DFT results

| compound | space group | system | method | remark | (2-/-) thermodynamic transition level above the valence band edge [eV] | (2-/-) thermodynamic transition level below the conduction band edge [eV] |
|---|---|---|---|---|---|---|
| diamond cubic Si | Fd-3m | vacancy of Si next to a vacancy of Si, net spin 1 μB at charge -1 and 0 μB at charge -2 | DFT (r2SCAN) | the spin is unsure; may be a broken-symmetry spin state; this method missed its lab check | 0.70 | 0.07 |